## clean rhodium (111) surface, ordered monolayer of the alcohol C18H38O (R-OH → RO* + ½ H2, R = octadecyl), 5.36 molecules per nm², 1 per cell
optB88-vdW on rev-vdW-DF2 geometries results
remark: this kind of calculation missed its lab check; such changes were mostly too negative; noisy by about 0.05 eV
work function change upon coating: -1.61 eV

## amorphous In-Ga oxide (In:Ga = 1:1), O atom (bonded to 3 In; 3.19 Å from the defect) at an O vacancy with one H 3.2 Å away (charge -1; as H on metal; the missing O was bonded to 1 In and 2 Ga; the metals nearest to the vacant site are In at 1.7 Å, Ga at 1.7 Å, Ga at 2.2 Å, Ga at 2.6 Å and Ga at 3.5 Å)
DFT (r2SCAN) results
remark: such values missed their lab check; a learned potential made the glass; metals trap two of the electrons, and in HSE06 such forms are almost never as stable as charge +1; includes a lasting rearrangement of the glass
¹⁷O QCC (C_Q): 5.69 MHz
asymmetry parameter η of the electric field gradient tensor: 0.55

## H/Si(111) (initially one H atop each surface Si) with 2.6 × 10¹⁴ cm⁻² of added HCl, recoil ejection of Si from the surface, kick along the outward normal to the Si atom and not to its ligands, which has 1 Si-Si and 3 Si-Cl bonds to the surface or its ligands and lies 0.82 Å below the highest atom, 1.15 nm² cell at 0 K, one trajectory after a recoil of 4.707 eV, the departing fragment being the kicked atoms with any ligands that hung on them, less any that have broken away
r2SCAN molecular dynamics results
kinetic energy of the leaving fragment in the normal direction, t = 49.21 fs: 0.68 eV

## clean aluminum (111) surface, ordered monolayer of the thiol C2H6S (R-SH → RS* + ½ H2, R = ethyl), 3.63 molecules per nm², 1 per cell
rev-vdW-DF2 results
remark: not checked against measurements; a thicker slab binds a little more weakly
reaction energy per molecule relative to the uncoated surface and gas-phase molecules (negative = favorable): -1.30 eV
reaction energy per unit area relative to the uncoated surface and gas-phase molecules (negative = favorable): -4.7 eV/nm²

## near-surface Cl out-diffusion in Ru(0001), 1.7 Cl atoms/nm², from its most stable site 2.15 to 4.3 Å deep to that on the surface
RPBE on rescaled rev-vdW-DF2 geometries results
remark: not checked against measurements; metastable, as a structure with a displaced host atom lies over 1 eV lower; the saddle leads to a state with a displaced host atom; not the effective barrier, as the route passes a lower minimum that would trap the atom
saddle-point energy relative to the initial site, ZPE not included: 0.10 eV

## MgZnSe₂ (space group P4̄m2, No. 115), arsenic in an interstitial position, an ordered alloy
r2SCAN+rVV10 results
net atomic charge of As from Bader analysis, defect charge state +1: 0.02 e
net atomic charge of As from Bader analysis, defect charge state 0: -0.45 e
net atomic charge of As from Bader analysis, defect charge state -1: -0.94 e

## a-In-Zn-O (cation ratio In:Zn = 1:3), Zn atom (bonded to 4 O; 2.52 Å from the defect) at an O vacancy (charge +2; the missing O was bonded to 1 In and 3 Zn; nearest metals Zn at 2.4 Å, In at 2.4 Å, Zn at 2.5 Å, Zn at 2.7 Å and Zn at 2.9 Å)
DFT (r2SCAN) results
remark: not checked against measurements; a learned potential made the glass; without the cell's charged background, about 0.2 eV higher per unit of positive charge; with the core hole its sign may differ
initial-state Zn 1s core-level binding energy shift relative to the Zn average in the defect-free film: 0.17 eV
initial-state Zn 1s core-level shift (CLS) from the same atom's binding energy in the pristine structure: 0.37 eV

## bare m-HfO₂(1̄11) surface, Cl atom (bonded to Ta, and to Hf of the surface; one of 2 alike) of intact adsorbed TaCl5, coverage 0.76 per nm²
HSE06 ΔSCF on r2SCAN+rVV10 geometries results
remark: its lab check passed, but had no case like this
Cl 2p3/2 binding energy (referenced to the vacuum level of the adsorbate-free surface, calibrated to one measured line): 204.01 eV